Calculated properties

amorphous HfO2 with 6.7 OH per nm², bis(ethylcyclopentadienyl)ruthenium adsorbed, 1.19 nm² cell, gas at 10 Pa by transition-state theory on HSE06-D3(BJ)//r²SCAN+rVV10 (remark: not checked against measurements; crowded by its periodic images; one patch of a glass that a learned potential made) -> log10 θ_mol,eq (fractional, non-reactive) at 250 °C 0.0
aqueous half-reaction [TeO2(OH)4]²⁻ + 2 H⁺ + 2 e⁻ ⇌ [TeO2(OH)2]²⁻ + 2 H2O by r²SCAN-D4/SMD//B3LYP-D4 with no outer waters (remark: the same calculation in ωB97M-V/SMD missed its lab check; the method's mean absolute error on like measurements is 0.26 V) -> E⁰ vs. standard hydrogen electrode 0.75 V
amorphous In-Ga-Zn-O (In:Ga:Zn = 5:1:6), O atom (neighbours Zn at 1.97 Å (which has 3 O), Zn at 1.99 Å (4 O), Zn at 2.00 Å (4 O), In at 2.33 Å (6 O); 2.31 Å from the defect) at an O vacancy (charge +1; the missing O was bonded to 4 Zn; nearest metals Zn at 1.8 Å, Zn at 1.8 Å, Zn at 1.9 Å, Zn at 2.1 Å and Ga at 3.4 Å) by LAK on r²SCAN geometries (remark: a learned potential made the glass; it may ionize in a larger cell; this form is never the stable one in HSE06) -> s-like net spin within the atom's PAW radius 0.005 electrons, p spin population ρ_p inside the atom's PAW sphere 0.040 electrons
H/MoSi2(110) (atomic adlayer, tetragonal substrate, Mo/Si termination), slab area 1.25 × 10⁻¹⁴ cm² per cell by optB88-vdW//rev-vdW-DF2 (remark: not checked against measurements; the surface itself rearranges) -> mean energy of formation per adsorbate from H2(g) at 16.8 per nm² -0.14 eV
double hexagonal close-packed lanthanum, r2SCAN-optimized geometry by r²SCAN + Boltzmann transport with a constant mean free path (remark: this method missed its lab check; the structure isn't fully relaxed; the lattice has imaginary phonons at 295 K in one or more functionals) -> low-field Hall coefficient R_0 for H ∥ a at T = 295 K -2.79 ×10⁻¹⁰ m³/C, low-field ordinary Hall coeff. (295 K, B ∥ c, n-type negative) -3.62 ×10⁻¹⁰ m³/C, direction-averaged ordinary low-field Hall coefficient R_H at 295 K (negative for electrons) -3.07 ×10⁻¹⁰ m³/C
tetragonal Hf0.5Zr0.5O2:Ce (P42/nmc, Ce at 6.25% of cations), on a (111) polar-phase template at +3% epitaxial strain, in its own energetically favored orientation, one Hf15Zr15Ce2O64 quasirandom configuration by r²SCAN+rVV10 (remark: this method missed its lab check; the tetragonal cell is distorted, and is tetragonal only on average) -> energy relative to the polar o-phase (Pca2_1) film -0.6 meV per formula unit
SiClN(CH3)2* → N(CH3)2* + SiCl* on TiSi(210) (Si-term., b < c < a) by RPBE//rev-vdW-DF2 (remark: not checked against measurements) -> reaction energy with each species adsorbed separately 0.68 eV
the reaction CH2NH2* → CH2NH* + H* on Mo(111) by r²SCAN+rVV10//rev-vdW-DF2 (remark: the same calculation in rev-vdW-DF2 missed its lab check) -> E_TS − E_IS, with the adsorbed reactant as initial state 0.94 eV
SiF2N(CH3)2* → N(CH3)2* + SiF2* on Si-terminated CoSi2(111) by optB88-vdW//rev-vdW-DF2 (remark: the same calculation in rev-vdW-DF2 missed its lab check) -> E_TS − E_IS, with the adsorbed reactant as initial state 0.91 eV
Cu3Ti-type SnCu3, in the setting with a < b by RPBE + Boltzmann transport (remark: the same calculation in r2SCAN missed its lab check) -> phonon-limited electrical resistivity along a at 295 K 6.54 μΩ cm, phonon-limited electrical resistivity along b at 295 K 7.55 μΩ cm, electrical resistivity due to phonon scattering at 295 K, current along c 8.15 μΩ cm, phonon-limited electrical resistivity at 295 K, averaged over directions 7.35 μΩ cm
the gas-phase dissociative electron attachment e⁻ + Rh(SiH3)(CO)3 → Rh(SiH3)(CO)2⁻ + CO by r²SCAN-D4//ωB97X-D3(BJ) (remark: not checked against measurements) -> reaction threshold energy from thermochemistry at 0 K -0.28 eV
Ge-substituted Pca2₁ ZrO2, 6.25% of cation sites, coherently strained (001) film, -1% biaxial, disorder represented by one Zr30Ge2O64 quasirandom cell, single ferroelectric domain, 1-axis long, 3-axis parallel to the fluorite-referenced polarization by r²SCAN (remark: not checked against measurements) -> e33 piezoelectric coefficient -1.47 C/m², e31 piezoelectric coefficient -2.13 C/m², e32 piezoelectric coefficient -2.17 C/m², e15 piezoelectric coefficient -0.33 C/m², e24 piezoelectric coefficient 0.97 C/m²
an isolated pair of neutral Hg atoms, lowest electronic state found, relative to the separate atoms by scalar-relativistic Hartree-Fock (remark: not checked against measurements) -> interaction potential at an internuclear distance of 2.8 Å 0.595 eV, interaction potential at an internuclear distance of 3 Å 0.364 eV
cadmium selenide [P63mc, no. 186], Be solute atom at an Cd lattice site near the I2 SF on (0001), net charge 0, measured from its energy on the bulk site by HSE06 on r²SCAN geometries (VASP) (remark: not checked against measurements) -> E_seg (cubic stacking, 0.4 Å from the fault midplane toward the cation face) -0.008 eV, segregation energy E_seg (negative if favorable) in locally cubic stacking, 3.1 Å from the fault center on the anion-face side -0.014 eV
gaseous NClBr2, name: dibromochloroamine by binary-encounter-Bethe (BEB) theory on Hartree-Fock orbitals with an ωB97M-V threshold (remark: not checked against measurements) -> electron-impact total ionization cross section (TICS) at 10 eV 0.0164 Å², electron-impact total ionization cross section (TICS) at 12 eV 0.380 Å², electron-impact total ionization cross section (TICS) at 15 eV 2.03 Å², electron-impact total ionization cross section (TICS) at 20 eV 4.94 Å², electron-impact total ionization cross section (TICS) at 30 eV 8.79 Å², electron-impact total ionization cross section (TICS) at 50 eV 11.8 Å²
restructured clean β-Ga2O3(010) after a surface uptake of 5.1 HF nm⁻², removal of one surface atom as GaF3(g), periodic surface cell, 1.37 nm² in area by rev-vdW-DF2//r²SCAN+rVV10 (remark: not checked against measurements; a rebuilt layer, which a real surface needn't reach; an upper bound) -> lowest removal energy found among the sites, with any ligands supplied by the surface 4.18 eV
InGaZnO4 in the amorphous phase, Ga atom (bonded to 4 O; 2.25 Å from the defect) at interstitial H (charge -1; as a hydroxyl; nearest metals Ga at 2.2 Å, Ga at 2.5 Å, Ga at 2.7 Å, Zn at 2.8 Å and In at 3.0 Å) by LAK on r²SCAN geometries (remark: such values missed their lab check; a learned potential made the glass; metals trap two of the electrons, and in HSE06 such forms are almost never as stable as charge +1; includes a lasting rearrangement of the glass) -> ⁷¹Ga quadrupole coupling constant (C_Q) 13.9 MHz
the reaction acac* + HCOOH* → Hacac* + HCOO* on Ru(10-11), Hacac: acetylacetone (enol), acac: acetylacetonate by RPBE//rev-vdW-DF2 (remark: the top lies below the separated reactants or products) -> activation energy relative to the separately adsorbed reactants -0.03 eV
zinc telluride, interstitial Mo (Mo_i) by G0W0 from r²SCAN + r²SCAN+rVV10 relaxation energies (remark: a lower state may be missing; spin-orbit coupling matters here, and is left out; less sure for a partly filled d or f shell; not converged with the cell's size; not checked against measurements) -> transition level ε(+1/0) measured from the VBM 1.48 eV
ZnO (P63mc) with Lu on 2.78% of the Zn sites (1.2×10²¹ cm⁻³), periodic array of neutral dopants, at the undoped r2SCAN lattice, no spin-orbit coupling by r²SCAN (remark: not checked against measurements) -> height of the Fermi level above the conduction band bottom in the undoped crystal with the same free-electron density and a uniform neutralising background 1.222 eV
an extra Al atom in hydrogenated amorphous silicon carbonitride (SiCN:H) with 39% H, charge +1, mean over cells by DD-PBE0 on r²SCAN geometries (remark: not checked against measurements; the glass is a bond-switching model; a lower path may be missing) -> diffusion barrier for 10 Å of travel starting at the global-minimum site 3.53 eV
amorphous In-Ga-Zn oxide (In:Ga:Zn = 2:1:3), O atom (bonded to 1 In and 3 Zn; 2.72 Å from the defect) at interstitial H (charge -1; as H on metal; nearest metals Zn at 1.6 Å, Zn at 1.9 Å, Zn at 2.1 Å, Zn at 2.3 Å and Zn at 3.0 Å) by LAK on r²SCAN geometries (remark: such values missed their lab check; a learned potential made the glass; usually not the lowest form at this charge; the sign means little, as η is near 1) -> ¹⁷O C_Q -2.79 MHz
the gas-phase dissociation CH2FCH2F → CH2FCH2 + F, parent molecule: 1,2-difluoroethane by B2GP-PLYP-D3(BJ)//ωB97X-D3(BJ) (remark: not checked against measurements) -> bond cleavage energy at 0 K 4.68 eV
AlH(CH3)2Cl* + TiCl3* -> Al(CH3)2Cl* + TiHCl3* on Al-terminated Al3Ti (110) by harmonic transition-state theory on RPBE//rev-vdW-DF2 (remark: further bonds break past the saddle) -> log10 k_fwd (s⁻¹ per site, unit coverages) at 200 °C 5.8, log10 k_fwd (s⁻¹ per site, unit coverages) at 300 °C 7.1, log10 k_fwd (s⁻¹ per site, unit coverages) at 400 °C 8.0
an isolated pair of neutral Tc and Sb atoms, lowest electronic state found, spin-unrestricted by scalar-relativistic CCSD(T) (remark: unlike r2SCAN's) -> twice the total spin projection (2S_z) at 1.1 Å 0.00, twice the total spin projection (2S_z) at 1.2 Å 0.00, twice the total spin projection (2S_z) at 2.2 Å 2, twice the total spin projection (2S_z) at 2.4 Å 2
amorphous SiO2 film surface with an areal OH density of 4.1/nm², (2,4-dimethylpentadienyl)(ethylcyclopentadienyl)ruthenium adsorbed on a full inhibitor layer of acetic acid (bound by AcOH + OH* → C2H3O2* + H2O; 3.4 per nm²), 1.45 nm² of surface per supercell by optB88-vdW//r²SCAN+rVV10 (remark: not checked against measurements; crowded by its periodic images; one patch of a glass that a learned potential made; the slab has a lower form) -> molecular ΔE_ads (negative for binding) -1.05 eV
InP(100)-(2×2), ending in P dimers with one H each, etch step *In + *PH + HF(g) + HF(g) → *In-F + *PH-H + HF(g) (HF splitting its H-F bond over In and PH, with a second HF as the proton's relay), periodic surface cell, 1.39 nm² in area by transition-state theory on ωB97M-V//r²SCAN+rVV10 (remark: not checked against measurements) -> log10 of the rate constant (s⁻¹) from the adsorbed state at 25 °C -0.7, log10 of the rate constant (s⁻¹) from the adsorbed state at 250 °C 4.9, log10 of the rate constant (s⁻¹) from the adsorbed state at 600 °C 7.9
Sb on the Si site at the (101) twin boundary in MnP-type NiSi, replacing Si at the most open boundary site, coverage of one solute atom per 1.01 nm² by r²SCAN (remark: not checked against measurements) -> E_seg vs. substitutional solute in bulk NiSi (E_seg < 0: segregation favored) -0.76 eV
gaseous InH(NEtMe), name: (ethylmethylamido)hydridoindium by binary-encounter-Bethe (BEB) theory on Hartree-Fock orbitals with an ωB97M-V threshold (remark: not checked against measurements) -> electron-impact total ionization cross section (TICS) at 8 eV 0.0983 Å², electron-impact total ionization cross section (TICS) at 10 eV 0.632 Å², electron-impact total ionization cross section (TICS) at 12 eV 1.34 Å², electron-impact total ionization cross section (TICS) at 15 eV 2.78 Å², electron-impact total ionization cross section (TICS) at 20 eV 5.91 Å², electron-impact total ionization cross section (TICS) at 30 eV 10.4 Å²
W on Ti's site in amorphous TiN, mean over sites by r²SCAN (remark: not checked against measurements; a learned potential made the glass; the electronic state varies in some hops; sites were chosen for an easy hop of the host's atom) -> vacancy exchange barrier with a neighboring Ti vacancy 2.03 eV, difference in vacancy-mediated diffusion activation energy from Ti self-diffusion, taken as barrier difference less vacancy binding energy 0.54 eV
a-GaZnO (Ga:Zn = 2:1), Ga atom (bonded to 4 O at 1.82 to 1.87 Å) (the lower in coupling of 2 such), defect-free, melt-quenched sample 1 by LAK on r²SCAN geometries (remark: such values missed their lab check; a learned potential made the glass) -> ⁷¹Ga quadrupole coupling constant (C_Q) 14.3 MHz
reaction AlCl3(C2H4)(g) + e⁻ → AlCl3⁻(g) + C2H4(g) by PBE0-D3(BJ)//ωB97X-D3(BJ) (remark: not checked against measurements) -> reaction threshold energy from thermochemistry at 0 K -0.84 eV